First-principles data

compound  system  theory  remark  result
Mo(110) (clean surface)  reaction Mo(PhEt)2 → C16H19Mo* + H* (by C-H scission; Mo(PhEt)2 = bis(ethylbenzene)molybdenum) at a full inhibitor layer of pyridine (bound by pyridine → C5H4N* + ½ H2; 4.6 per nm²), less one molecule per cell,, 1.54 nm² periodic slab model  r²SCAN+rVV10  a spectator ligand has slipped on or left its metal  Bader charge of the reacting Mo atom at the transition state 0.49 e; Bader charge of the reacting C atom at the transition state -0.29 e; Bader charge of the reacting H atom at the transition state -0.14 e
a-SiO2 with an OH site density of 4.1 sites/nm²  reaction O-H* + MoOF4 → O-MoOF3* + HF at a full inhibitor layer of bis(dimethylamino)dimethylsilane (bound by SiMe2(NMe2)2 + H* → SiC4H12N* + C2H7N; 2.1 per nm²), less one molecule per cell,, 1.45 nm² periodic slab model  r²SCAN+rVV10  one patch of a glass that a learned potential made; the reference layer relaxed to a lower form; the slab has a lower form  Bader charge of the reacting Mo atom at the transition state 3.00 e; Bader charge of the reacting F atom at the transition state -0.75 e